Calculated properties

compound  space group  functional  compression modulus [GPa]
IrO2  Pa-3  SevenNet-l3i5 (machine-learned potential)  291